Computed values

1. Mg₂GeSe₄ in Pnma, #62: AMSET without the carriers' screening of phonons (r2SCAN's bands fitted to HSE06's, with spin-orbit coupling) hole mobility at 300 K (AMSET) 20 cm²/(V s), p-type PF_max (AMSET, 300 K) 2.8 μW/(cm K²), AMSET thermopower at 300 K for 10¹⁹ cm⁻³ hole doping 271 μV K⁻¹, maximum p-type thermoelectric figure of merit at 300 K (assumed κL) 0.07, μh (AMSET, 300 K, second-best axis) 24 cm²/(V s), intrinsic hole–polar-phonon scattering rate at 300 K 85.5 per ps
2. Mg₅Ga₂ in Ibam, #72: r2SCAN meta-GGA formation energy -0.14 eV atom⁻¹; vs observed: formation enthalpy -48.53 kJ/mol (derived from measured fusion and liquid mixing enthalpies, fusion and mixing calorimetry)
3. ZrSeS in P3m1: r2SCAN+rVV10 κL along a at 300 K (BTE, r2SCAN) 12.62 W m-1 K-1, r2SCAN lattice thermal conductivity κL in the b direction at 300 K from the phonon Boltzmann equation 12.62 W m-1 K-1, lattice contribution to the c-axis thermal conductivity at 300 K from Boltzmann transport theory at the r2SCAN level 3.13 W m-1 K-1, Λ at κ_cum/κL = 0.5 (r2SCAN phonon BTE, 300 K) 66.6 nm, average lattice thermal conductivity κL at 300 K without isotope scattering (Boltzmann transport equation, r2SCAN) 9.65 W m-1 K-1, fractional four-phonon contribution to the inverse lifetime of heat-carrying phonons at 300 K from Boltzmann transport theory at the r2SCAN level 7.0 %
4. NbV₃O₈ in Cm, #8: r2SCAN+U mass per unit volume 4.25 g/cm^3, signed distance to the hull of all other phases (positive above) 30 meV/atom